DFT results

* InAlN₂ [R3m, #160]: r²SCAN electron band mass 0.16 m_0
* Mg₂ZnO₃ [P3̄m1, #164], -1% isotropic strain within the (0001) plane: PBEsol electron band mass 0.33 m_0
* SrO [Fm-3m], on the lattice of BaO: LDA electron band mass 0.31 m_0 [measured: unstrained SrO (phase not stated): electron mass 0.54 m_e (600 to 700 K, Hall mobility)]
* GeSiO4 [C2/m], at 3 GPa: PBE electron band mass 0.37 m_0
* monoclinic zirconium oxide [P2₁/c, #14], under uniaxial strain of +1.5% in the [010] direction, other dimensions fixed: r²SCAN electron band mass 1.39 m_0
* willemite-II trisilicon tetranitride, +0.8% axial strain in the [001] direction: PBE (remark: doubtful: the k-points may have missed a band edge, or a crossing of bands) electron band mass 0.71 m_0 [measured: Si3N4 (amorphous): electron mass 0.5 m_e (film, approximate value)]
* BST 50/50 [Fm3̄m, #225]: PBE electron band mass 0.60 m_0
* Sc3Al2BN6 [P3m1]: PBE (remark: doubtful) electron band mass 0.74 m_0